Q: What does r2SCAN+rVV10 give for a substitutional zirconium impurity at the molybdenum site (Zr$_{\mathrm{Mo}}$) (site 2 of 2) in β′-MoO$_3$ (P2$_1$/c) (1 out of 8) (remark: doubtful: it includes the strain energy of another functional's geometry)?
A: The substitution energy is -0.02 eV.

Q: What does mBEEF give for a substitutional zinc impurity at the palladium site (Zn$_{\mathrm{Pd}}$) in delta-Pd$_2$Al$_3$ (P-3m1) (1 out of 18) (remark: doubtful: it includes the strain energy of another functional's geometry)?
A: The substitution energy is 2.11 eV.